Crystal, Symmetry, Case, Functional, Remark, Result
"amorphous multicomponent oxide with In, Ga and Zn cations in a mole ratio of 1:4:1", -, "In atom (bonded to 6 O at 2.12 to 2.34 Å), melt-quench model no. 3, without defects", HSE06 on r2SCAN geometries, "such values missed their lab check, which had only other elements; a learned potential made the glass", C_Q(¹¹⁵In) 186 MHz
ordered Hf0.5Zr0.5O2, "Pc, No. 7", "La-vacancy pair (La_{Hf}–V_{O}), polar orthorhombic phase, Hf and Zr in alternate (001) planes, charge -1, on the O site with 2 Hf at 2.04 to 2.13 Å and 1 Zr at 2.17 Å, atom: Zr with 6 O at 2.06 to 2.30 Å, 2.2 Å from the defect", HSE06 ΔSCF on r2SCAN geometries, "such values missed their lab check, which had only other elements", Zr 3d core-level binding energy shift from the defect-free crystal -1.68 eV
Al2SbAs, P-4m2, "Cl on Sb's site, an ordered alloy", r2SCAN+rVV10 with HSE06 band edges, -, zero-phonon line for hole capture in charge state +1 0.76 eV; Franck–Condon shift for hole capture at charge +1 0.78 eV; average phonon energy for hole capture in charge state +1 22 meV; lower-bound estimate of the Huang–Rhys parameter S for hole trapping in charge state +1 35.2; classical barrier height E_b for nonradiative h⁺ capture at q = +1 0.00 eV
β-Si3N4(0001) covered with NH2 (6.0 nm⁻²) and NH (6.0 nm⁻²), -, "band of the N-H stretch of weakly hydrogen-bonded NH bonded to two Si (2 modes per cell) at the reacting site before the step N-H* + SiHCl3 → N-SiHCl2* + HCl, 1.5 nm² surface cell", rev-vdW-DF2, such values missed their lab check in r2SCAN+rVV10, intensity-weighted mean harmonic frequency 3260 cm⁻¹
pristine aluminum (111) substrate, -, "surface Al atom (bonded to 9 Al, and to Cl of the adsorbate; 0.2 Å above the adsorbate-free surface's top heavy atom; one of 2 alike) beside intact adsorbed SiHCl3, surface concentration Γ = 0.91 nm⁻²", r2SCAN+rVV10, "partly dissociated, with a bond stretched by over 18%; at best metastable, as a reacted form is lower", shortest Al-Al bond distance 2.80 Å; length of the longest aluminum–aluminum bond 2.99 Å; length of the Al-Cl bond to the adsorbed species 2.31 Å
gaseous Pb(OH)3, -, name: trihydroxolead, G0W0@ωB97X-D3(BJ)//ωB97X-D3(BJ), not checked against measurements, "E_B of occupied level 1 (numbered from the HOMO, degenerate levels grouped) 9.6 eV; E_B of occupied level 2 (numbered from the HOMO, degenerate levels grouped) 11.1 eV; E_B of occupied level 3 (numbered from the HOMO, degenerate levels grouped) 11.5 eV; E_B of occupied level 4 (numbered from the HOMO, degenerate levels grouped) 11.8 eV; E_B of occupied level 5 (numbered from the HOMO, degenerate levels grouped) 12.2 eV; E_B of occupied level 6 (numbered from the HOMO, degenerate levels grouped) 12.4 eV"
wurtzite GaN, P63mc, "Mn on Ga's site next to S on N's site, charge 0, Cs symmetry, local vibrational mode: the 3rd highest of 3, mainly a stretch of Mn-S, in a phonon gap", RPBE at r2SCAN's lattice, "its lab check passed, but had no case like this", vibrational frequency in the harmonic approximation 391 cm⁻¹
CuBe, Pm-3m, cleavage on the (111) plane, DFT-r2SCAN, this method missed its lab check; leaves out plastic flow and lattice trapping, minimum Griffith mode-I fracture toughness over crack-front directions 1.03 MPa m^0.5; maximum Griffith mode-I fracture toughness over crack-front directions 1.07 MPa m^0.5
H/Ge(111) at a coverage of one H on every top-layer Ge atom, -, "etch step (*Ge)Ge(OH)3 + H2O(g) + NH3(g) → *GeH + Ge(OH)4(g) + NH3(g) (H2O breaking the last Ge-Ge back bond, with NH3 as the proton's relay; once the site has reacted with 2 H2O), cell area 1.25 nm²", r2SCAN+rVV10, not checked against measurements; may include the relief of strain in an etched pit, ΔE (separated reactants → separated products) 0.01 eV; adsorbed product complex energy with respect to the isolated reactants -0.71 eV; product desorption energy (total for both gas molecules) 0.72 eV
P interfacial diffusion along the coincidence boundary between Cu(111) and 3C-SiC(111) terminated by Si, -, "13:9 coincidence cell, rotation angle 13.9°, SiC strained by -1.4% and -1.4%", RPBE, the same calculation in r2SCAN missed its lab check; an idealized interface, E_m(P_Cu–V_Cu) along [-101] 1.18 eV; E_m(P_Cu–V_Cu) along [1-21] 1.18 eV
missing Si atom near the Al2O3/4H-SiC(0001) interface, -, "site bonded to 3 C + 1 O, 0.8 Å into 4H-SiC from interface 1 on its Si face (0001) against Al2O3", HISS, one site in one model; the defect moves or rebonds away from this site; a broken-symmetry spin state; the same calculation in HSE06 missed its lab check, "Hubbard U of the defect level, U_eff, with q = +1 as the middle charge state 0.40 eV"
antipolar o-Hf0.5Zr0.5O2 (Pbca) with 6.25% of cation sites occupied by Ga and 6.25% by P, -, "relaxed lattice parameters and positions (zero stress), one Hf14Zr14Ga2P2O64 SQS, no configurational averaging", r2SCAN+rVV10, -, P effective coordination number 4.0; mean interatomic distance from P to its bonded neighbors 1.561 Å; O effective coordination number 3.0; mean interatomic distance from O to its bonded neighbors 2.046 Å
α-cristobalite SiO2(101) with 4.9 single silanols per nm², -, "band of the C-H stretch of CH3 bonded to N (one mode per cell) at the reacting site after the step B-O-H* + Hf(NMe2)4 → B-O-Hf(NMe2)3* + HNMe2 (earlier: BCl3 binds at O-H and loses Cl as HCl, then H2O replaces the grafted group's Cl with OH, releasing HCl (twice)), 1.6 nm² cell", r2SCAN+rVV10, not checked against measurements; the product may have lower forms, infrared band strength per cell for out-of-plane polarisation 3.5 km/mol
Rh, "Fm-3m, No. 225", "brittle cleavage along a (111) sheet of Ir solutes occupying Rh lattice sites, 1 Ir per 4 primitive in-plane unit cells (planar density 4.0 × 10¹⁴ cm⁻²), electrically neutral cell, fracture plane between layers initially 2.19 Å apart", DFT-r2SCAN, not checked against measurements, change in rigid work of separation per Ir atom relative to the pure crystal 0.16 eV; maximum traction under rigid separation 35.9 GPa; relative change in peak traction with respect to the pure crystal 4.0 %
Hf-doped 2H-MoTe2 (P63/mmc) with 4.17% of Mo sites substituted (5.4×10²⁰ cm⁻³), -, "bulk layered, fixed cell of the undoped crystal (r2SCAN+rVV10), periodic neutral dopants, C2v site, SOC excluded", TASK on r2SCAN+rVV10 geometries, "not checked against measurements; another form is close in energy, and other methods may prefer it; one dopant per cell can't show mixed charge states", number of itinerant carriers in the host bands per dopant 0.00
interstitial Cl in amorphous InGaZnO4 of low density (5.24 g/cm³), -, "at a site where it rests at charge -1 as a chloride ion, with Cl bonded to Zn at 2.52 Å, In at 2.70 Å, In at 2.87 Å, Fermi level at the conduction band minimum, against ½Cl2", DD-PBE0, a learned potential made the glass; not checked against measurements; one site in one model; includes a lasting rearrangement of the glass, E^f (q = -1) -2.04 eV
wurtzite AlN, P63mc, "Mg on Al's site next to S on N's site, charge +1, spin 1/2, about Cs symmetry, nucleus: N with 4 Al at 1.86 to 1.90 Å, 2.96 Å from the atom with the most spin, mean of 2 alike", DFT-HSE06, -, principal component of A(¹⁴N) with the smallest absolute value -0.67 MHz; principal component of A(¹⁴N) with the second-largest magnitude -0.71 MHz; largest-magnitude principal value of the ¹⁴N hyperfine tensor 4.28 MHz; core spin-polarisation contribution to the ¹⁴N Fermi contact term -1.49 MHz
zinc replacing one silicon atom 4.6 Å beneath the C54-phase TiSi2(131) surface terminated by silicon and titanium, -, c > b > a cell setting, BEEF-vdW on rescaled rev-vdW-DF2 geometries, the same calculation in rev-vdW-DF2 missed its lab check on pure metals, Zn-for-Si substitution energy vs. solid zinc and silicon 1.14 eV
CoCp2 adsorbed on bare Ir(111), -, molecularly adsorbed at 0.98 per nm², vdW-DF2, "the same calculation in r2SCAN+rVV10 missed its lab check; partly dissociated, with a bond stretched by over 18%", adsorption energy E_ads (negative = exothermic) -1.08 eV
AuAl2, "Fm-3m, No. 225", "vacancy-mediated Ni diffusion, occupying the Al lattice site, associated with a missing Al atom", DFT-r2SCAN, -, "nickel Bader net charge in the minimum-energy state -0.45 e; m_Ni, lowest-energy state 0 Bohr magnetons; relaxation volume in the lowest-energy state -8.7 Å^3; d_min(Ni-Al) in the lowest-energy configuration 2.60 Å; d_min(Ni-Au) in the lowest-energy configuration 2.91 Å"
non-polar orthorhombic (Pbcn) HfO2 with Gd on 6.25% of the cation sites and F on 3.12% of the anion sites, -, "stress-free, one quasi-random Hf30Gd2O62F2 cell", r2SCAN+rVV10, not checked against measurements, E − E_Pca2_1 75.4 meV per formula unit
gas-phase ligand exchange via proton transfer RhCl3 + (CH3)3CNH2 → Rh((CH3)3CNH)Cl2 + HCl, -, -, ωB97X-D3(BJ), a ground state's spin is unsure, "Δ_rS(298 K, 1 bar) -7.1 J/(mol K); change in zero-point energy on reaction -13.3 kJ/mol"
bare (111) surface of cubic bixbyite In2O3, -, "surface In atom (bonded to 4 O, and to O of the adsorbate; 0.9 Å below the adsorbate-free surface's top heavy atom) beside adsorbed atomic O, surface concentration Γ = 0.56 nm⁻²", r2SCAN on r2SCAN+rVV10 geometries, a bond of the surface opens, "Bader atomic charge q(In) in the electronic ground state 1.86 e; Q_Bader of In (final state, incl. core-hole charge) 2.29 e"
CH3CH* on Al/Cu-terminated θ-CuAl2(101), -, -, RPBE//rev-vdW-DF2, the same calculation in rev-vdW-DF2 missed its lab check, formation energy with CH4(g) and H2(g) as reference states 2.37 eV
amorphous oxide of Ga and Zn in the atomic ratio 2:1, -, "O atom (bonded to 3 Ga and 1 Zn; to 2 Ga and 1 Zn without the defect; 1.76 Å from the defect) at an O vacancy holding one H (charge -1; as H on metal; the missing O was bonded to 3 Ga; nearest metals Ga at 1.5 Å, Ga at 2.0 Å, Zn at 2.7 Å, Ga at 2.8 Å and Zn at 3.4 Å)", HSE06 on r2SCAN geometries, such values missed their lab check; a learned potential made the glass; metals trap two of the electrons, electric quadrupole coupling constant C_Q of the O-17 nucleus 2.96 MHz
argutite (GeO2), -, "Ir replacing Ge (Ir_{Ge}), charge +1, spin 1, about D2h symmetry, nucleus: O with 2 Ge at 1.89 to 1.95 Å and 1 Ir at 1.93 Å, 1.93 Å from the atom with the most spin, mean of 4 alike", DFT-HSE06, -, local p-channel spin population (PAW-sphere projection) 0.106 electrons
the reaction H2O* + Br* → HBr* + OH* on Mo(321) precovered with 6.3 Br per nm², -, 1.11 nm² cell, harmonic transition-state theory on optB88-vdW//rev-vdW-DF2, the same calculation in rev-vdW-DF2 missed its lab check on clean surfaces' barriers; the saddle has no imaginary mode on a rigid slab; the saddle is mainly another motion than the bond's breaking, "base-10 logarithm of the per-site forward rate constant in s⁻¹ at 200 °C and unit coverages 5.0; base-10 logarithm of the per-site forward rate constant in s⁻¹ at 300 °C and unit coverages 6.3; base-10 logarithm of the per-site forward rate constant in s⁻¹ at 400 °C and unit coverages 7.2; 300 °C reverse rate constant per site at unit coverages, log10(k/s⁻¹) 9.3"
H-adatom-decorated Co_W in isolated 1L 2H-WSe2, -, -, rev-vdW-DF2, not checked against measurements, "formation energy when neutral (from hcp Co, H2 gas and bcc W) 2.91 eV"
amorphous oxide of Ga and Zn in the atomic ratio 5:1, -, "Ga atom (bonded to 4 O at 1.84 to 1.87 Å), melt-quench model no. 4, without defects", HSE06 on r2SCAN geometries, such values missed their lab check; a learned potential made the glass, quadrupole interaction constant C_Q of the ⁷¹Ga nucleus 15.1 MHz
amorphous In-Ga oxide (In:Ga = 3:1), -, "O atom (bonded to 3 In and 1 Ga; 2.91 Å from the defect) at an O vacancy holding one H (charge +1; as H on metal; the missing O was bonded to 2 In and 2 Ga; nearest metals Ga at 1.9 Å, In at 2.3 Å, Ga at 2.4 Å, In at 2.5 Å and Ga at 3.4 Å)", HSE06 on r2SCAN geometries, "such values missed their lab check; a learned potential made the glass; the structure isn't a minimum in HSE06; includes a lasting rearrangement of the glass; the sign means little, as η is near 1", electric quadrupole coupling constant C_Q of the O-17 nucleus -3.01 MHz
amorphous oxide of Ga and Zn in the atomic ratio 1:5, -, "O atom (of a hydroxyl; neighbours Zn at 1.99 Å (which has 4 O), Zn at 2.00 Å (5 O), Zn at 2.07 Å (5 O); H at 1.008 Å; 1.01 Å from the defect) at interstitial H (charge +1; as a hydroxyl; nearest metals Zn at 2.4 Å, Zn at 2.5 Å, Zn at 2.5 Å, Zn at 2.6 Å and Zn at 2.8 Å)", LAK with a full core hole on r2SCAN geometries, such values missed their lab check; a learned potential made the glass; includes a lasting rearrangement of the glass, O K-edge NEXAFS onset shift referenced to the same atom without the defect 1.94 eV; O K-edge XAS spectral centroid relative to that of the same atom in the absence of the defect 1.36 eV
"Si0.5Ge0.5(100)-(2×1), with one H on each dimer atom", -, "etch step (*Ge)(*Si)Ge(OH)2 + H2O(g) → (*Ge)Ge(OH)3 + *SiH (H2O breaking the Ge-Si back bond; once the site has reacted with 1 H2O), at the Ge that starts bonded to O at 1.79, O at 1.80, Si at 2.40 and Ge at 2.44 Å, whose 2.40 Å bond breaks, 1.22 nm² cell", r2SCAN+rVV10, one random arrangement of the alloy; so low a frequency is only rough, TS imag. freq. (lower limit) 44 cm⁻¹